Calculated properties

With r2SCAN, we obtain for MgHf2O5 (#63) an isochoric specific heat capacity (298 K) of 0.329 kJ/(kg K).

With r2SCAN with spin–orbit coupling, we obtain for Ba4Au2AsP (#10) (remark: The undoped crystal's own electrons and holes change the coefficient by 10 μV/K or more up to 10¹⁹ per cm³ at 600 K and up to 10²⁰ at 900 K, and the second set's often at heavier doping and lower temperature too. Those values, of which some even have their sign reversed, hang on the gap, and on giving electrons and holes the same relaxation time. r2SCAN usually makes a gap too narrow. HSE06 gives these bands a gap of 0.93 eV) an electrical conductivity per relaxation time σ/τ of the undoped material in its most conductive direction at 600 K of 0.028 ×10¹⁸ per Ω m s, an electrical conductivity per relaxation time σ/τ of the undoped material in its most conductive direction at 900 K of 0.45 ×10¹⁸ per Ω m s, an undoped conductivity-to-relaxation-time ratio in the second most conductive principal direction at 600 K of 0.021 ×10¹⁸ per Ω m s, an undoped conductivity-to-relaxation-time ratio in the second most conductive principal direction at 900 K of 0.34 ×10¹⁸ per Ω m s, an undoped conductivity-to-relaxation-time ratio in the third most conductive principal direction at 600 K of 0.021 ×10¹⁸ per Ω m s and an undoped conductivity-to-relaxation-time ratio in the third most conductive principal direction at 900 K of 0.34 ×10¹⁸ per Ω m s.

Calculations on CdZn3O4 (#31) with r2SCAN yield a stiffness coefficient c44 of 31.0 GPa, a stiffness coefficient c55 of 31.6 GPa and a stiffness coefficient c66 of 30.9 GPa.

With r2SCAN+U, we obtain for NiCoMnF6 (#102) a computed minimum direct band gap of 3.45 eV.

With r2SCAN+rVV10, we obtain for Ba(OH)I·4H2O (#2) an upper limit of the phonon spectrum of 3699 cm-1, a highest LO phonon frequency at Γ of 3699 cm-1, an average phonon frequency ⟨ω⟩ of 1044 cm-1, a first-moment Debye temperature of 2004 K, a widest gap in the phonon density of states of 968 cm-1 and a zero-point vibrational energy of 194.2 meV/atom.

With r2SCAN+rVV10, we obtain for boron nitride (BN) (#187) (at 300 K) a phonon thermal conductivity along the a axis of 320 W/mK, a κph ∥ b of 320 W/mK and a κL,c of 6.2 W/mK. In experiments on BN (h-BN, P63/mmc), the thermal conductivity is 602 W/(m K) (in the basal plane, 298 K, trilayer, uncertainty 247). In experiments on BN (hexagonal, P63/mmc), the thermal conductivity is 1.7 W/(m K) (polycrystal, along c, 298 K, pyrolytic BN, textured).

Calculations on hafnium silicate (HfSiO4) (#141) (at 600 K) with r2SCAN yield a cubic anharmonic force as a percentage of the harmonic force at classical thermal displacements of 17, a percent of heat-carrying phonon scattering due to four-phonon processes of 7 and a percentage of κ_lat carried by phonon coherences of 5.

With r2SCAN, we obtain for H-neodymium orthoborate (at 300 K) a median mean free path of heat carriers of 16 nm, a median speed of heat-carrying phonons of 2.9 km s⁻¹ and a τ_median of heat-conducting phonons of 4.7 ps.